Calculated properties

| Formula | System | Theory | Remark | Result |
|---|---|---|---|---|
| surface reaction Ru(C2H5)_ads → Ru(CH3CH)_ads + H_ads on single-crystal Ru(10-11) | - | rev-vdW-DF2 | - | C-H distance in the transition state (breaking bond) 1.57 Å; magnitude of the transition state's imaginary frequency (rigid slab) 932 cm-1; net Bader charge on the adsorbate in the transition state -0.11 e; zero-point correction to the forward barrier -0.16 eV |
| reaction Mo(PhEt)2* + O* → Mo(cyclo[C(CHCH3)CHCHCHCHCH])(PhEt)* + OH* on Mo(321) | PhEt: ethylbenzene | rev-vdW-DF2 | the barrier may be too low, as DFT didn't follow the whole path | C-H distance in the transition state (breaking bond) 1.62 Å; H-O distance in the transition state (forming bond) 1.08 Å; magnitude of the transition state's imaginary frequency (rigid slab) 378 cm-1; net Bader charge on the adsorbate in the transition state -2.39 e; zero-point correction to the forward barrier -0.15 eV |